Computed values

At the r2SCAN level, NaPtRhO4 (Imma) shows an EFG V_zz (Na) of -0.123 ×10²¹ V/m², a η of the EFG at Na of 0.91, a Na NQCC (absolute value) of 0.310 MHz, a highest zero-field quadrupole resonance frequency of the Na nuclei of 0.175 MHz, an EFG V_zz (Rh) of 4.28 ×10²¹ V/m² and a η of the EFG at Rh of 0.44. At the r2SCAN level, cubic ZrFe4Sb (F-43m) shows a DOS at E_F with SOC of 0.21 per eV per atom.